First-principles data

cleavage of the W–O bond by H3PO4 in water for the WO2(OH)-OWO2OH cluster model of WO3, 1 extra explicit water, etchant concentration 1 mol dm⁻³, route on which the metal binds the new group first; ωB97M-V/SMD//B3LYP-D4 (remark: this method missed its lab check; the metal has fewer neighbors than in many solids, so may react far more easily than its film; the metal may hold too few waters; ωB97M-V's barriers on metals are below measured ones; forms with a further bridge, which can be much lower, were left out); gas-phase ΔE_el part of the activation Gibbs energy at 25 °C: -2.1 kJ mol⁻¹; continuum solvation term of the activation Gibbs energy ΔG‡ at 25 °C: 46.0 kJ mol⁻¹; contribution of the zero-point energy change to the free energy of activation at 25 °C: -7.3 kJ mol⁻¹; thermal enthalpy contribution to the Gibbs free energy of activation at 25 °C: 0.7 kJ mol⁻¹; entropic component of the activation free energy (−TΔS, 25 °C): -2.8 kJ mol⁻¹
aqueous cleavage of the Si-N bond of the silicon oxynitride cluster model Si(OSiH3)3-NHSiH3 by HF2⁻ with NH4⁺, 3 more waters included explicitly, 1 mol dm⁻³ etchant with its components already associated, proceeds associatively; ωB97M-V/SMD//B3LYP-D4 (remark: this method missed its lab check; ωB97M-V's Si-N barriers are far below those from measured etch rates); gas-phase ΔE_el part of the activation Gibbs energy at 25 °C: -45.3 kJ mol⁻¹; continuum solvation term of the activation Gibbs energy ΔG‡ at 25 °C: 15.0 kJ mol⁻¹; contribution of the zero-point energy change to the free energy of activation at 25 °C: 14.1 kJ mol⁻¹; thermal enthalpy contribution to the Gibbs free energy of activation at 25 °C: -7.9 kJ mol⁻¹; entropic component of the activation free energy (−TΔS, 25 °C): 75.8 kJ mol⁻¹
acid hydrolysis of the In–N bond in the InN cluster model In(OH)2(H2O)-NH2 by aqueous H3O⁺, extra explicit H2O: 3, etchant: 1 mol/L, reaction type: hydrolysis; ωB97M-V/SMD//B3LYP-D4 (remark: this method missed its lab check; the metal has fewer neighbors than in many solids, so may react far more easily than its film; the metal may hold too few waters; ωB97M-V's barriers on metals are below measured ones); gas-phase ΔE_el part of the activation Gibbs energy at 25 °C: 39.3 kJ mol⁻¹; continuum solvation term of the activation Gibbs energy ΔG‡ at 25 °C: 17.7 kJ mol⁻¹; contribution of the zero-point energy change to the free energy of activation at 25 °C: -2.1 kJ mol⁻¹; thermal enthalpy contribution to the Gibbs free energy of activation at 25 °C: -0.7 kJ mol⁻¹; entropic component of the activation free energy (−TΔS, 25 °C): 1.1 kJ mol⁻¹
aqueous-phase reaction of NH2O⁻ with Ge(OH)3-GeH3 (Ge cluster model) that breaks the Ge-Ge bond, explicit solvation by 3 further H2O, 1 mol dm⁻³ etchant, by an associative mechanism; ωB97M-V/SMD//B3LYP-D4 (remark: this method missed its lab check; ωB97M-V's barriers for Ge and SiGe are far above those from measured etch rates); gas-phase ΔE_el part of the activation Gibbs energy at 25 °C: 65.5 kJ mol⁻¹; continuum solvation term of the activation Gibbs energy ΔG‡ at 25 °C: 32.0 kJ mol⁻¹; contribution of the zero-point energy change to the free energy of activation at 25 °C: -15.6 kJ mol⁻¹; thermal enthalpy contribution to the Gibbs free energy of activation at 25 °C: -2.0 kJ mol⁻¹; entropic component of the activation free energy (−TΔS, 25 °C): 4.4 kJ mol⁻¹
Si–Si scission by aqueous NH4⁺/HF2⁻ in SiHF2-SiH3 (Si cluster model), 3 more waters included explicitly, 1 mol dm⁻³ etchant with its components already associated, proceeds associatively; ωB97M-V/SMD//B3LYP-D4 (remark: this method missed its lab check); gas-phase ΔE_el part of the activation Gibbs energy at 25 °C: 217.1 kJ mol⁻¹; continuum solvation term of the activation Gibbs energy ΔG‡ at 25 °C: -159.0 kJ mol⁻¹; contribution of the zero-point energy change to the free energy of activation at 25 °C: 0.9 kJ mol⁻¹; thermal enthalpy contribution to the Gibbs free energy of activation at 25 °C: -2.1 kJ mol⁻¹; entropic component of the activation free energy (−TΔS, 25 °C): 4.5 kJ mol⁻¹
Sn–N bond breaking by acid (H3O⁺) hydrolysis at an oxidized tin nitride surface in water (cluster model: SnF3-NHSn(OH)3), extra explicit H2O: 3, etchant: 1 mol/L, reaction type: hydrolysis; ωB97M-V/SMD//B3LYP-D4 (remark: this method missed its lab check; the metal has fewer neighbors than in many solids, so may react far more easily than its film; the metal may hold too few waters; ωB97M-V's barriers on metals are below measured ones; forms with a further bridge, which can be much lower, were left out); gas-phase ΔE_el part of the activation Gibbs energy at 25 °C: 148.6 kJ mol⁻¹; continuum solvation term of the activation Gibbs energy ΔG‡ at 25 °C: -57.7 kJ mol⁻¹; contribution of the zero-point energy change to the free energy of activation at 25 °C: -1.7 kJ mol⁻¹; thermal enthalpy contribution to the Gibbs free energy of activation at 25 °C: -0.4 kJ mol⁻¹; entropic component of the activation free energy (−TΔS, 25 °C): 0.7 kJ mol⁻¹
the aqueous cleavage of the Si-Si bond of SiH2-SiH2 in the ring SiH2(SiH2)5 (a cluster model of amorphous silicon) by HF, 3 further explicit waters, etchant at 1 mol/L, associative path; ωB97M-V/SMD//B3LYP-D4 (remark: this method missed its lab check); gas-phase ΔE_el part of the activation Gibbs energy at 25 °C: 97.0 kJ mol⁻¹; continuum solvation term of the activation Gibbs energy ΔG‡ at 25 °C: -35.5 kJ mol⁻¹; contribution of the zero-point energy change to the free energy of activation at 25 °C: -7.7 kJ mol⁻¹; thermal enthalpy contribution to the Gibbs free energy of activation at 25 °C: 4.5 kJ mol⁻¹; entropic component of the activation free energy (−TΔS, 25 °C): 41.6 kJ mol⁻¹
wet-chemical Si-Ge bond oxidation in SiGe (Si(GeH3)2(OH)-GeH3 cluster) by aqueous H2O2 containing HCl, 3 more explicit waters, c(etchant) = 1 mol/L, etchant preassembled, oxidation in multiple steps; ωB97M-V/SMD//B3LYP-D4 (remark: this method missed its lab check; a structure keeps a stray imaginary mode; ωB97M-V's barriers for Ge and SiGe are far above those from measured etch rates); gas-phase ΔE_el part of the activation Gibbs energy at 25 °C: 123.2 kJ mol⁻¹; continuum solvation term of the activation Gibbs energy ΔG‡ at 25 °C: -65.3 kJ mol⁻¹; contribution of the zero-point energy change to the free energy of activation at 25 °C: -3.3 kJ mol⁻¹; thermal enthalpy contribution to the Gibbs free energy of activation at 25 °C: 5.7 kJ mol⁻¹; entropic component of the activation free energy (−TΔS, 25 °C): 43.2 kJ mol⁻¹